We ran r²SCAN on zinc-site aluminum in AsNiZn in F4̄3m (1 out of 8) and found that its density of states within about 0.4 eV of the Fermi level is 0.396 states/eV per atom.
When a neutral hafnium monovacancy (next to 3 C and 1 N) in C₃Hf₈N₂ in C2/m (supercell of 26 atoms) is calculated with PBEsol, the density of states within about 0.4 eV of the Fermi level is 0.400 states/eV per atom.
We ran r²SCAN on a neutral palladium-on-indium antisite in GeInPd₅ in P4/mmm (supercell of 28 atoms) and found that its density of states within about 0.4 eV of the Fermi level is 0.438 states/eV per atom.
We ran HSE03 on BeMn₈Sn₁₅ in Imm2 and found that its density of states within about 0.4 eV of the Fermi level is 0.471 states/eV per atom, its spin polarisation near the Fermi level is -36.36 % and its largest spin moment on one atom is 3.695 μB.
When cobalt-site rhodium in CoScSn₄ in Fmmm (1 out of 4) is calculated with HSE06, the density of states within about 0.4 eV of the Fermi level is 0.358 states/eV per atom.
When titanium-site zirconium (site 1 of 2) in Al₃Ti in I4/mmm (25% Zr-doped) is calculated with HSE06, the density of states within about 0.4 eV of the Fermi level is 0.269 states/eV per atom.
When tin-site zirconium in delta-AuSn (1 out of 16) is calculated with HSE06, the density of states within about 0.4 eV of the Fermi level is 0.349 states/eV per atom.
When Chevrel-phase KMo₆S₈ is calculated with LDA, the density of states within about 0.4 eV of the Fermi level is 0.588 states/eV per atom.
When the neutral barium self-interstitial in AlBa₂ in I4/mmm (supercell of 27 atoms) is calculated with r²SCAN+SOC, the density of states within about 0.4 eV of the Fermi level is 0.854 states/eV per atom.
When a neutral Sn-on-Pt antisite (site 2 of 5) in TiPt12Sn3 in P4/mmm (32-atom cell) is calculated with PBEsol, the density of states within about 0.4 eV of the Fermi level is 0.518 states/eV per atom.
We ran PBEsol on a neutral Y interstitial in Y6Au5Sn in Cmmm (36-atom cell) and found that its density of states within about 0.4 eV of the Fermi level is 0.718 states/eV per atom.
When In₃Rh₄Sc in C2/m is calculated with PBEsol, the density of states within about 0.4 eV of the Fermi level is 0.459 states/eV per atom.
When Ag₂As₄LiNaRa₂ in C222 is calculated with PBEsol, the density of states within about 0.4 eV of the Fermi level is 0.255 states/eV per atom, the shear modulus (Hill average) is 30.78 GPa, the Young's modulus (Hill average) is 76.72 GPa, the highest zone-centre vibration of the computed cell is 311.2 cm⁻¹, the energy of mixing from LiRaAgAs2 and NaRaAgAs2 in the I-4m2 structure is -0.511 meV/atom and the Poisson's ratio (Hill average) is 0.246.
We ran HSE06 on neutral hydrogen at an interstitial site in O₄WY in C2/c (supercell of 24 atoms) and found that its density of states within about 0.4 eV of the Fermi level is 0.180 states/eV per atom.
When a neutral lanthanum monovacancy in Ag₂LaPd₄ in I4/mmm (supercell of 28 atoms) is calculated with HISS, the density of states within about 0.4 eV of the Fermi level is 0.241 states/eV per atom.
We ran HSE06 on Ga substituting for Al in V6MoAl in Amm2 (1 in 4) and found that its density of states within about 0.4 eV of the Fermi level is 0.743 states/eV per atom.
We ran HISS on Nb2TiMoC4 in I-4m2 and found that its density of states within about 0.4 eV of the Fermi level is 0.319 states/eV per atom.
We ran r²SCAN+D3(BJ)-ATM on a neutral Mo vacancy (next to 6 As, 3 Mo and 2 Nb) in NbMo3As6 in Cm (30-atom cell) and found that its density of states within about 0.4 eV of the Fermi level is 0.392 states/eV per atom.
We ran r²SCAN on a neutral cobalt-on-nickel antisite (site 3 of 3) in Co₄Fe₃Ni₅ in P4̄m2 (supercell of 48 atoms) and found that its density of states within about 0.4 eV of the Fermi level is 0.664 states/eV per atom, its spin polarisation near the Fermi level is -61.59 %, its net spin moment of the cell is 76.27 μB and its largest spin moment on one atom is 2.965 μB.
When tellurium-site bismuth in AuHTe in P1̄ (1 out of 12) is calculated with optPBE-vdW, the density of states within about 0.4 eV of the Fermi level is 0.143 states/eV per atom.
We ran r²SCAN on tin-site phosphorus (6-fold site) in AgIn₃S₈Sn₂ in R3m (1 out of 4) and found that its density of states within about 0.4 eV of the Fermi level is 0.095 states/eV per atom.
When neutral hydrogen at an interstitial site in Au₈Cu₃ in C2/m (supercell of 33 atoms) is calculated with PBEsol, the density of states within about 0.4 eV of the Fermi level is 0.283 states/eV per atom.
When a neutral nickel monovacancy (5-fold site) in Ge₂HfNi₂ in P4/nmm (supercell of 40 atoms) is calculated with r²SCAN, the density of states within about 0.4 eV of the Fermi level is 0.478 states/eV per atom.
When Ga₅IrTi in P4/mmm is calculated with r²SCAN, the density of states within about 0.4 eV of the Fermi level is 0.420 states/eV per atom.
We ran PBEsol on tellurium-site iodine (site 1 of 3) in Hf₅Te₈ in C2/m (1 out of 16) and found that its density of states within about 0.4 eV of the Fermi level is 0.487 states/eV per atom.
When titanium-site yttrium in AgTi₂ in I4/mmm (1 out of 18) is calculated with HSE06, the density of states within about 0.4 eV of the Fermi level is 0.412 states/eV per atom.
We ran PBEsol on CCaLa₂Sn in P2/m and found that its density of states within about 0.4 eV of the Fermi level is 0.362 states/eV per atom.
When gallium-site tin (site 2 of 3) in Ga₂Sc₃Zn in P3̄m1 (1 out of 12) is calculated with vdW-DF3-opt1, the density of states within about 0.4 eV of the Fermi level is 0.602 states/eV per atom.
We ran vdW-DF3-opt2 on Ag₂Al₂Cu₃ in P3m1 and found that its density of states within about 0.4 eV of the Fermi level is 0.244 states/eV per atom.
When Sn4SeS3Te4 in Cm is calculated with LDA, the density of states within about 0.4 eV of the Fermi level is 0.303 states/eV per atom.
When a neutral molybdenum monovacancy in Mo₂S₈TiW in Imm2 (supercell of 24 atoms) is calculated with LDA (remark: doubtful: the cell, or its vacuum, may be too small for this result), the density of states within about 0.4 eV of the Fermi level is 0.466 states/eV per atom.
When a neutral Cu-on-Co antisite in CoCuAl6 in Pmmm (32-atom cell) is calculated with WC, the density of states within about 0.4 eV of the Fermi level is 0.435 states/eV per atom.